Calculated properties

Task: estimate the PBEsol + transition-state theory with r2SCAN vibrations result for the Si vacancy on Si-terminated C11b MoSi2(101) (ideal cut, lowest-energy termination) (remark: the same calculation in r2SCAN missed its lab check on pure metals' adatoms; this ideal face wouldn't be stable in equilibrium; may not be converged with the cell's size).
Answer: log₁₀ δD (surface mass transport, cm³/s, 100 °C, along [010], stoichiometric) -46.3, log₁₀ δD (surface mass transport, cm³/s, 300 °C, along [010], stoichiometric) -33.2 and log₁₀ δD (surface mass transport, cm³/s, 400 °C, along [010], stoichiometric) -29.6